PBEsol run on ordered ZnS0.4Se0.4Te0.2 (#2) finished: energy of formation = -0.4 eV per atom
MACE-MPA-0 (machine-learned potential) run on In6GaAs7 (#146) finished: energy of formation = -0.3 eV per atom